Computed values

We ran PBEsol on trigonal In3PBi2 (No. 156) and found that its bulk modulus is 42 GPa.

When Zn2Sn2GeO8 (C2/m) (on the lattice of Cd2Sn2GeO8) is calculated with TPSS, the computed band gap is 0.74 eV.

When WSn3Te8 (P-6m2) is calculated with r2SCAN, the density of states within about 0.4 eV of the Fermi level is 0.531 states/eV per atom.

We ran PBEsol on monoclinic ordered In0.5Ga0.5Se0.5Te0.5 (No. 8) and found that its formation energy is -0.31 eV per atom.

When hexagonal Bi2ScAlO6 (No. 187) is calculated with SevenNet-0 (machine-learned potential), the elastic constant C44 is 74.16 GPa, the Poisson's ratio (Hill average) is 0.379, the longitudinal speed of sound in a polycrystal is 5.422 km/s, the transverse speed of sound in a polycrystal is 2.394 km/s and the elastic Debye temperature is 333.3 K.

When a sheet of HfNbSe4 is calculated with WC, the work function is 5.06 eV.

When triclinic MnAs4 (No. 2) is calculated with PBEsol, the density of states within about 0.4 eV of the Fermi level is 0.385 states/eV per atom.

In the lab, MnSnTa2O8 (wodginite, C2/c) shows a density of 7.69 g/cm³ (single crystal, natural mineral). When monoclinic MnSnTa2O8 (No. 12) (antiferromagnetic order between adjacent (001) planes) is calculated with PBEsol, the density is 6.393 g/cm³ and the mean distance to the nearest neighbour is 1.879 Å.

When trigonal magnesium tin nitride (MgSnN2) (No. 156) is calculated with PET-OMat-S+D3(BJ) (machine-learned potential), the volume is 14.1 Å³ per atom.

We ran GFN1-xTB (tight binding) on monoclinic Al6P4SbAs (No. 6) and found that its lowest optical phonon at the zone centre (negative if imaginary) is 25.22 cm⁻¹.

We ran HSE06@PBE on rhombohedral PbCdSe2 (No. 166) (P = 1 GPa) and found that its computed smallest direct gap is 1.223 eV.

We ran GFN1-xTB (tight binding) on tetragonal Ge2Si (No. 119) (+1% biaxial strain parallel to (001)) (remark: without LO-TO splitting) and found that its highest zone-center phonon is 319 cm⁻¹.